Simulation summary

r2SCAN shifted to the HSE06 gap gives Ba$_2$Sb$_2$O$_5$ (P2$_1$/c) a long-wavelength limit of the optical refractive index n$_∞$ of 2.12, a high-frequency dielectric constant of 4.51, a refractive index at 589 nm of 2.22, a birefringence Δn at long wavelengths of 0.134, a birefringence at a wavelength of 589 nm of 0.180 and a photon energy at which the direct absorption coefficient reaches 1 μm⁻¹ of 2.79 eV. r2SCAN+rVV10 gives La$_8$GeBi$_3$Te$_4$ (R$\bar{3}$m) an interband ε$_2$ at 0.5 eV of 2.0, an interband ε$_2$ at 0.75 eV of 1.1, an interband ε$_2$ at 1 eV of 0.70, an interband ε$_2$ at 1.25 eV of 1.4, an interband ε$_2$ at 1.5 eV of 5.0 and an interband ε$_2$ at 2 eV of 6.9.